We ran PBEsol ΔSCF on r²SCAN+rVV10 geometries on a surface Ru atom (bonded to 2 O and 9 Ru, and to Ti of the adsorbate; 1.3 Å below the adsorbate-free surface's top heavy atom) beside the adsorbed product of the step TiCl4 → TiCl3* + Cl* on Ru(0001) with a quarter monolayer of atomic oxygen adsorbed at hcp hollows in a (2×2) arrangement (adsorbed at a surface density of 0.99 × 10¹⁴ per cm²) (remark: its lab check passed, but had no case like this; the product may have lower forms) and found that its core-level Ru 3d5/2 binding energy (from the Fermi level, calibrated to one measured line) is 280.00 eV and its core-level Ru 3d5/2 binding-energy shift (relative to the substrate's own line) is 0.01 eV.